Q: What does HSE give for a substitutional P impurity at the S site (P_S) in wurtzite ZnS (P63mc, #186)?
A: The zero-phonon transition energy for electron capture by the q = 0 defect is 2.55 eV, the E_rel (e⁻ capture at q = 0) is 0.43 eV, the mean energy of the phonons coupled to electron capture by a center of charge 0 is 33 meV, the lower bound on the HR factor for electron capture at charge 0 is 12.8, the classical CC-diagram barrier to nonradiative electron trapping by a defect of charge 0 is 2.64 eV and the vertical emission energy for radiative electron capture by the 0 state is 2.12 eV.

Q: What does r²SCAN give for the Si-H pair (Si_Al–H_i) in corundum (Al2O3) (remark: Si_Al–H_i(-2) has rearranged away from the named sites)?
A: The binding energy (> 0 is attractive) for (Si_Al-H_i) (q = -2) formed from Si_Al (q = -1) + H_i (q = -1) is 1.53 eV.